gas-phase dissociation GeCl2(SMe2) → GeCl2 + Me2S by B2GP-PLYP-D3(BJ)//ωB97X-D3(BJ) (remark: not checked against measurements) → bond dissociation energy (BDE) at 0 K 0.87 eV